DFT results

[HSE06] vacant N site near the interface of SiO2 on Si3N4, 3.1 Å into the amorphous Si3N4 from interface 1, at a site bonded to 3 Si (remark: one site in one model; a metastable level; the glass itself may hold the carrier; this method missed its lab check): transition level above valence band of amorphous Si3N4 (+3/+2) = 0.56 eV, transition level below conduction band of amorphous Si3N4 (+3/+2) = 3.88 eV, transition level above valence band of amorphous SiO2 (+3/+2) = 2.98 eV, transition level below conduction band of amorphous SiO2 (+3/+2) = 4.50 eV, transition level above valence band of amorphous Si3N4 (+2/+1) = 0.22 eV, transition level below conduction band of amorphous Si3N4 (+2/+1) = 4.23 eV